Simulation summary

H/Si(100)-(2×1) at one H per dimer atom, reaction Si-H* + Hf(MeCp)2Me(OMe) → Si-Hf(MeCp)2(OMe)* + CH4 (Hf(MeCp)2Me(OMe) = methoxo(methyl)bis(methylcyclopentadienyl)hafnium), simulation cell cross-section 1.18 nm²
functional: ωB97M-V//r²SCAN+rVV10
remark: r2SCAN+rVV10 missed its lab check on barriers
activation barrier from the adsorbed state: 1.68 eV
TS energy relative to separated reactants: 0.83 eV

amorphous SiO$_2$ (4.1 OH per nm²) that has undergone O-H* + MoOCl$_4$ → O-MoOCl$_3$* + HCl, reaction MoOCl3* + H2 → MoHCl3(OH)*, simulation cell cross-section 1.45 nm²
functional: HSE06-D3(BJ)//r²SCAN+rVV10
remark: not checked against measurements; one patch of a glass that a learned potential made; the slab has a lower form
activation barrier from the adsorbed state: 2.28 eV
TS energy relative to separated reactants: 2.25 eV
reaction energy from the separated reactants to the adsorbed products: 1.01 eV